Computed values

* cadmium chloride (space group R-3m): rVV10 highest zone-centre vibration of the computed cell 228.4 cm⁻¹
* WGeSiO6 (space group P2): revPBE computed band gap 0.69 eV